formula & space group & system & functional & result \\
\hline
GaSbBr$_6$ & - & 2D sheet, strained +6% along both in-plane axes & PET-MAD-S 1.6 (machine-learned potential) & E(ε) − E(0) 29.05 meV/atom; mean normal membrane stress (tension positive) 1.435 N/m \\
vacancy-ordered double perovskite Cs$_2$PbCl$_6$ & Fm-3m & +2.25% [111] uniaxial strain & DFT-PBE & E(ε) − E(0) 0.472 meV/atom; σ (uniaxial, tension positive) 0.258 GPa \\
tetragonal HfZr$_3$O$_8$ & P-4m2 & (001)-plane biaxial strain: -1.5% & DFT-PBEsol & E(ε) − E(0) 9.679 meV/atom; half-trace of the in-plane stress tensor (compression negative) -9.138 GPa \\
tetragonal PbSn$_4$Se$_5$ & I4/mmm & (001)-plane biaxial strain: +1.2% & DFT-PBE & E(ε) − E(0) 3.171 meV/atom; half-trace of the in-plane stress tensor (compression negative) 1.425 GPa \\
tetragonal CoCu$_2$ & I4/mmm & (110)-plane biaxial strain: -1% & MACE-MPA-0 (machine-learned potential) & E(ε) − E(0) 0.997 meV/atom; half-trace of the in-plane stress tensor (compression negative) -1.431 GPa \\
orthorhombic HfTiSi$_4$ & Amm2 & -1.5% biaxial (010) strain at constant perpendicular cell length & PET-OMAD-S (machine-learned potential) & E(ε) − E(0) 6.488 meV/atom; half-trace of the in-plane stress tensor (compression negative) -4.813 GPa \\
WMoS$_4$ & - & 2D sheet, strained +3% along both in-plane axes & GFN1-xTB (tight binding) & E(ε) − E(0) 19.80 meV/atom; mean normal membrane stress (tension positive) 3.299 N/m \\
zinc blende CdS & F-43m & (001)-plane biaxial strain: -3% & DFT-PBEsol & E(ε) − E(0) 7.496 meV/atom; half-trace of the in-plane stress tensor (compression negative) -1.584 GPa \\
Ba2BiTaO6 & Pmm2 & +3% biaxial strain in the (100) plane & PET-OMAD-S (machine-learned potential) & E(ε) − E(0) 9.604 meV/atom; half-trace of the in-plane stress tensor (compression negative) 2.868 GPa \\
wurtzite CdO & P63mc & -2% biaxial strain in the (11-20) plane & PET-OMat-S (machine-learned potential) & E(ε) − E(0) 3.422 meV/atom; half-trace of the in-plane stress tensor (compression negative) -1.481 GPa \\
monoclinic Ru$_5$GeSi$_2$ & P2/m & (100)-plane biaxial strain: -3% & MACE-MPA-0 (machine-learned potential) & E(ε) − E(0) 30.09 meV/atom; half-trace of the in-plane stress tensor (compression negative) -12.05 GPa \\
hexagonal LaFeNi$_4$ & P-6m2 & (0001)-plane biaxial strain: +1.5% & MACE-MPA-0 (machine-learned potential) & E(ε) − E(0) 3.727 meV/atom; half-trace of the in-plane stress tensor (compression negative) 2.608 GPa \\
orthorhombic Pb$_7$SnS$_4$Se$_4$ & Cmmm & (100)-plane biaxial strain: -1.5% & DFT-PBE & E(ε) − E(0) 4.032 meV/atom; half-trace of the in-plane stress tensor (compression negative) -1.550 GPa \\
trigonal In$_2$CS & P3m1 & (0001)-plane biaxial strain: +1% & MACE-MPA-0 (machine-learned potential) & E(ε) − E(0) 1.523 meV/atom; half-trace of the in-plane stress tensor (compression negative) 1.104 GPa \\
trigonal Te & P3$_2$21 & +0.8% [1-100] uniaxial strain & DFT-PBEsol & E(ε) − E(0) 0.172 meV/atom; σ (uniaxial, tension positive) 0.233 GPa \\
HfCo2PdSi4 & Pm & -0.75% biaxial strain in the (010) plane & SevenNet-0 (machine-learned potential) & E(ε) − E(0) 0.614 meV/atom; half-trace of the in-plane stress tensor (compression negative) -0.906 GPa \\